{"compound": "OH-terminated amorphous InGaZnO4 (6.9 OH nm⁻²)", "system": "reaction O-H* + Hf(OtBu)4 → O-Hf(OtBu)3* + tBuOH (Hf(OtBu)4 = tetrakis(tert-butoxo)hafnium), in-plane cell area 2.33 nm²", "method": "optB88-vdW//r²SCAN+rVV10", "remark": "r2SCAN+rVV10 missed its lab check on barriers; includes a rearrangement of the surface; one patch of a glass that a learned potential made; the adsorbed molecule has a nearly broken bond; the slab has a lower form", "activation barrier from the adsorbed state [eV]": 0.18}
{"compound": "OH-terminated amorphous HfO2 (6.7 OH nm⁻²)", "system": "ZrCl4 adsorbed on a full inhibitor layer of (dimethylamino)trimethylsilane (bound by SiMe3(NMe2) + H* → SiC3H9* + C2H7N; 2.5 per nm²), less one molecule per cell,, 1.19 nm² supercell, gas pressure 10 Pa", "method": "transition-state theory on ωB97M-V//r²SCAN+rVV10", "remark": "not checked against measurements; one patch of a glass that a learned potential made; with estimated vibrations", "log₁₀ of the equilibrium fractional surface coverage of the undissociated molecule at 250 °C, reactions excluded": 0.0}
{"compound": "Cl-terminated Si0.5Ge0.5(100)-(2×1) (one Cl per dimer atom)", "system": "reaction Cl* + Si3H8 → H* + SiH(SiH3)2Cl, 1.22 nm² supercell, gas pressure 10 Pa", "method": "transition-state theory on HSE06-D3(BJ)//r²SCAN+rVV10", "remark": "r2SCAN+rVV10 missed its lab check on sticking probabilities; one random arrangement of the alloy", "log10 of the net turnover frequency in s⁻¹ at 150 °C, neglecting competing reactions": -13.5, "log10 of the net turnover frequency in s⁻¹ at 250 °C, neglecting competing reactions": -11.1, "log10 of the net turnover frequency in s⁻¹ at 350 °C, neglecting competing reactions": -9.5, "log10 of the net turnover frequency in s⁻¹ at 450 °C, neglecting competing reactions": -8.3}
{"compound": "clean TiN(100) surface", "system": "reaction AlH3(NMe3) → AlH3* + NMe3* (AlH3(NMe3) = trihydrido(trimethylamine)aluminium) at a full inhibitor layer of aniline (bound by aniline → C6H6N* + ½ H2; 4.5 per nm²), in-plane cell area 1.78 nm²", "method": "optB88-vdW//r²SCAN+rVV10", "remark": "not checked against measurements; a higher saddle may lie on the way; from a constrained structure, not a true saddle; the inhibitors move aside, over an unknown barrier", "transition-state energy referenced to the reactants at infinite separation [eV]": 2.22, "shift of the transition-state energy by the inhibitor, inhibited less uninhibited surface, each at its best site [eV]": 3.63}
{"compound": "clean W(110)", "system": "reaction [C2H5O]* + MoF6 → F* + [C2H5O]MoF5 at a full inhibitor layer of ethanol (bound by EtOH → C2H5O* + ½ H2; 6.7 per nm²), 1.48 nm² supercell, gas pressure 10 Pa", "method": "transition-state theory on optB88-vdW//r²SCAN+rVV10", "remark": "not checked against measurements; from a constrained structure, not a true saddle; the adsorbed precursor is ionized, so this holds only at about one per cell; the top may be a constrained point on the way into the layer; with estimated vibrations", "log10 of the net turnover frequency in s⁻¹ at 250 °C, neglecting competing reactions": -3.4, "log10 of the net turnover frequency in s⁻¹ at 400 °C, neglecting competing reactions": 0.0, "log10 of the net turnover frequency in s⁻¹ at 550 °C, neglecting competing reactions": 1.2}
{"compound": "β-Si3N4(0001) with 6.0 OH and 6.0 NH per nm², carrying the product of O-H* + Ru(EtCp)(NC4H4) → O-Ru(EtCp)* + pyrrole", "system": "H2 adsorbed, in-plane cell area 1.50 nm²", "method": "ωB97M-V//r²SCAN+rVV10", "remark": "not checked against measurements; the slab has a lower form", "adsorption energy for molecular (undissociated) adsorption, negative if favourable [eV]": -0.59}
{"compound": "bare Mo(110)", "system": "reaction [C4H9O3P]H* + MoF6 → [C4H9O3P]MoF5* + HF at a full inhibitor layer of butylphosphonic acid (bound by BuPO3H2 → PC4H10O3* + ½ H2; 5.9 per nm²), 1.54 nm² cell, gas at 10 Pa", "method": "transition-state theory on rev-vdW-DF2//r²SCAN+rVV10", "remark": "not checked against measurements; each molecule is taken to wait as the bound ion; from a constrained structure, not a true saddle; its electronic state is in doubt; with estimated vibrations", "log10 of the probability of reaction per gas-surface collision at 400 °C": -30.4}
{"compound": "bare Si-Co-Si-terminated CoSi2(111) surface", "system": "reaction [C4H9S]* + Hf(NMe2)4 → NMe2* + [C4H9S]Hf(NMe2)3 (Hf(NMe2)4 = tetrakis(dimethylamido)hafnium) at a full inhibitor layer of butanethiol (bound by BuSH → C4H9S* + H*; 3.6 per nm²), less one molecule per cell,, in-plane cell area 1.10 nm²", "method": "r²SCAN+rVV10", "net Bader charge of the reacting Co atom at the TS [e]": -0.93, "net Bader charge of the reacting S atom at the TS [e]": -0.64, "net Bader charge of the reacting Hf atom at the TS [e]": 2.33, "net Bader charge of the reacting N atom at the TS [e]": -1.45}
{"compound": "clean Ru(0001)", "system": "reaction [C6H17N2Si]* + HfCp2Me2 → Me* + [C6H17N2Si]Hf(C5H5)2Me* (HfCp2Me2 = bis(cyclopentadienyl)dimethylhafnium) at a full inhibitor layer of bis(dimethylamino)dimethylsilane (bound by SiMe2(NMe2)2 → SiC6H17N2* + ½ H2; 1.9 per nm²), in-plane cell area 1.57 nm²", "method": "rev-vdW-DF2//r²SCAN+rVV10", "remark": "not checked against measurements; an unconfirmed saddle", "transition-state energy referenced to the reactants at infinite separation [eV]": 1.83, "activation barrier from the adsorbed state [eV]": 2.40}
{"compound": "OH-terminated amorphous Al2O3 (7.2 OH nm⁻²)", "system": "reaction O-H* + MoO2Cl2 → O-MoO2Cl* + HCl at a full inhibitor layer of octylphosphonic acid (bound by OctPO3H2 → OctPO3H2*; 4.5 per nm²), 1.11 nm² supercell, gas pressure 10 Pa", "method": "transition-state theory on ωB97M-V//r²SCAN+rVV10", "remark": "not checked against measurements; an unconfirmed saddle; one patch of a glass that a learned potential made; the reference layer relaxed to a lower form; the slab has a lower form; with estimated vibrations", "log10 of the net turnover frequency in s⁻¹ at 250 °C, neglecting competing reactions": -17.1, "log10 of the net turnover frequency in s⁻¹ at 400 °C, neglecting competing reactions": -13.3, "log10 of the net turnover frequency in s⁻¹ at 550 °C, neglecting competing reactions": -10.9}
{"compound": "hydroxylated rutile SnO2(110) with terminal and bridging OH at 4.7 and 4.7 per nm² respectively", "system": "reaction O-H* + MoO2Cl2 → O-MoO2Cl* + HCl, in-plane cell area 1.29 nm²", "method": "r²SCAN+rVV10", "remark": "this method missed its lab check on barriers; sensitive to the slab's thickness", "activation barrier from the adsorbed state [eV]": 0.72, "transition-state energy referenced to the reactants at infinite separation [eV]": -0.32}
{"compound": "amorphous Si2N2O slab bearing NH2 (1.7 nm⁻²), OH (3.4 nm⁻²) and NH (3.4 nm⁻²)", "system": "reaction O-H* + Hf(MeCp)2Me(OMe) → O-Hf(MeCp)2Me* + MeOH (Hf(MeCp)2Me(OMe) = methoxo(methyl)bis(methylcyclopentadienyl)hafnium), in-plane cell area 1.18 nm²", "method": "r²SCAN+rVV10", "remark": "this method missed its lab check on barriers; its edge-sharing tetrahedra may be unusually reactive; one patch of a glass that a learned potential made; the slab has a lower form", "activation barrier from the adsorbed state [eV]": 0.62, "transition-state energy referenced to the reactants at infinite separation [eV]": -0.52}
{"compound": "clean Cu(111)", "system": "reaction [C6H6N]* + SiH2(NEt2)2 → NEt2* + [C6H6N]SiH2(NEt2) (SiH2(NEt2)2 = bis(diethylamino)silane) at a full inhibitor layer of aniline (bound by aniline → C6H6N* + ½ H2; 5.4 per nm²), 1.48 nm² supercell, gas pressure 10 Pa", "method": "transition-state theory on r²SCAN+rVV10", "remark": "not checked against measurements; a higher saddle may lie on the way; a surface atom is drawn up, over an unknown barrier; an unconfirmed saddle; the separated products may be too high; the top may be a constrained point on the way into the layer; with estimated vibrations", "log10 of the net turnover frequency in s⁻¹ at 150 °C, neglecting competing reactions": -31.7, "log10 of the net turnover frequency in s⁻¹ at 250 °C, neglecting competing reactions": -26.1, "log10 of the net turnover frequency in s⁻¹ at 350 °C, neglecting competing reactions": -22.3}
{"compound": "OH-terminated amorphous SiO2 (4.1 OH nm⁻²)", "system": "reaction O-H* + AlH3(NMe3) → O-AlH2(NMe3)* + H2 (AlH3(NMe3) = trihydrido(trimethylamine)aluminium) at a full inhibitor layer of (dimethylamino)trimethylsilane (bound by SiMe3(NMe2) + H* → SiC3H9* + C2H7N; 2.8 per nm²), less one molecule per cell,, 1.45 nm² supercell, gas pressure 10 Pa", "method": "transition-state theory on ωB97M-V//r²SCAN+rVV10", "remark": "not checked against measurements; one patch of a glass that a learned potential made; the slab has a lower form; with estimated vibrations", "log10 of the net turnover frequency in s⁻¹ at 150 °C, neglecting competing reactions": -3.8, "log10 of the net turnover frequency in s⁻¹ at 250 °C, neglecting competing reactions": -3.2, "log10 of the net turnover frequency in s⁻¹ at 350 °C, neglecting competing reactions": -2.9}
{"compound": "OH- and H-passivated Si(100)-(2×1) with one of each on every dimer and the OH groups lined up on a single side of the row", "system": "reaction O-H* + HfCp(NMe2)3 → O-Hf(C5H5)(NMe2)2* + HNMe2 (HfCp(NMe2)3 = (cyclopentadienyl)tris(dimethylamido)hafnium), 1.18 nm² supercell, gas pressure 10 Pa", "method": "transition-state theory on HSE06-D3(BJ)//r²SCAN+rVV10", "remark": "r2SCAN+rVV10 missed its lab check on sticking probabilities", "log10 of the net turnover frequency in s⁻¹ at 150 °C, neglecting competing reactions": 4.1, "log10 of the net turnover frequency in s⁻¹ at 250 °C, neglecting competing reactions": 4.1, "log10 of the net turnover frequency in s⁻¹ at 350 °C, neglecting competing reactions": 4.0, "log10 of the net turnover frequency in s⁻¹ at 450 °C, neglecting competing reactions": 3.5}
{"compound": "a-MoO3 with 4.1 OH/nm² (Mo native oxide model)", "system": "reaction O-H* + Ru(tmm)(CO)3 → O-Ru(CO)3(tmm·H)* (Ru(tmm)(CO)3 = tricarbonyl(trimethylenemethane)ruthenium) at a full inhibitor layer of bis(dimethylamino)dimethylsilane (bound by SiMe2(NMe2)2 + H* → SiC4H12N* + C2H7N; 2.0 per nm²), 1.46 nm² supercell, gas pressure 10 Pa", "method": "transition-state theory on rev-vdW-DF2//r²SCAN+rVV10", "remark": "not checked against measurements; a structure isn't fully relaxed; from a constrained structure, not a true saddle; one patch of a glass that a learned potential made; with estimated vibrations", "activation energy of the reaction from the adsorbed state, from the local Arrhenius slope at 250 °C [eV]": 1.54, "log10[k(250 °C)/s⁻¹] for the adsorbed precursor state reacting": -1.6, "common logarithm of the rate coefficient for the reverse process (per second) at 250 °C": 4.1, "log10 of the forward turnover frequency in s⁻¹ at 250 °C, neglecting the reverse reaction": -11.9}
{"compound": "clean c-TaN(100), distorted", "system": "MoCl5 adsorbed on a full inhibitor layer of 3-hexyne (bound by hexyne → C6H9* + ½ H2; 3.2 per nm²), 1.54 nm² supercell, gas pressure 10 Pa", "method": "transition-state theory on rev-vdW-DF2//r²SCAN+rVV10", "remark": "not checked against measurements; each molecule is taken to wait as the bound ion; its electronic state is in doubt; the adsorbed precursor is ionized, so this holds only at about one per cell; the ideal slab's distortion is peculiar to this cell; with estimated vibrations", "log₁₀ of the equilibrium fractional surface coverage of the undissociated molecule at 400 °C, reactions excluded": -3.3}
{"compound": "hydroxylated wurtzite ZnO(0001), with 5.6 bridging OH per nm²", "system": "reaction SiMe3(NMe2) → SiMe3* + NMe2* (SiMe3(NMe2) = (dimethylamino)trimethylsilane), 1.08 nm² cell, gas at 10 Pa", "method": "transition-state theory on optB88-vdW//r²SCAN+rVV10", "remark": "r2SCAN+rVV10 missed its lab check on sticking probabilities; a lower path may exist; an unconfirmed saddle; other bonds change too; the polar slab has an unscreened field; the saddle may be that of another motion; with estimated vibrations", "common logarithm of the rate coefficient for the reverse process (per second) at 250 °C": -2.3}
{"compound": "amorphous WO3 surface bearing 4.1 OH groups per square nanometer, a model of the native oxide on W metal", "system": "MoCl5 adsorbed on a full inhibitor layer of trimethoxy(propyl)silane (bound by Si(nPr)(OMe)3 + H* → SiC5H13O2* + CH4O; 2.0 per nm²), less one molecule per cell,, in-plane cell area 1.46 nm²", "method": "optB88-vdW//r²SCAN+rVV10", "remark": "not checked against measurements; one patch of a glass that a learned potential made", "adsorption energy for molecular (undissociated) adsorption, negative if favourable [eV]": -1.10}